transition-state theory on HSE06-D3(BJ)//r2SCAN+rVV10 predicts that the reaction aniline → NHPh* + H* (by N-H scission, opening one of the surface's Si-O bonds) on α-cristobalite SiO₂(101) surface with 4.9 NH₂ groups per nm² (lateral cell area 1.63 nm², under 10 Pa of gas) (remark: r2SCAN+rVV10 missed its lab check on sticking probabilities; the slab has a lower form; the surface is metastable, as it has a lower form; with estimated vibrations) has a log10 of the rate constant from the adsorbed state in s⁻¹ at 250 °C of -8.7.